DFT results

DD-PBE0 on HSE06 geometries gives a Si vacancy complexed with Zn on a lattice site (Vac_Si–Zn_Si) in silicon-I (charge -1, spin 1/2, about Cs symmetry, nucleus: Si with 4 Si at 2.36 to 2.38 Å, 4.01 Å from the atom with the most spin) (remark: the isotropic part lacks core polarization) a ²⁹Si isotropic hf coupling (A_xx + A_yy + A_zz)/3 of -11.7 MHz and an anisotropic ²⁹Si hyperfine constant b (A∥ = a + 2b) of -1.92 MHz. DD-PBE0 on HSE06 geometries predicts that a Cu-on-Si substitution (Cu_Si) in 4H-silicon carbide [#186] (4H polytype, charge -1, spin 1, on the hexagonal site of Si, about C3v symmetry, nucleus: Si with 4 C at 1.82 to 1.90 Å, 3.04 Å from the atom with the most spin, mean of 3 alike) (remark: not fully relaxed; the isotropic part lacks core polarization) has a ²⁹Si isotropic hf coupling (A_xx + A_yy + A_zz)/3 of -4.66 MHz and an anisotropic ²⁹Si hyperfine constant b (A∥ = a + 2b) of -0.83 MHz.